## HgCd2ZnTe4 [I-4]
HISS+SOC results
calculated direct band gap: 1.215 eV

## LuHAt2 [No. 194], at 2 GPa
HSE06+D3 results
calculated direct band gap: 3.464 eV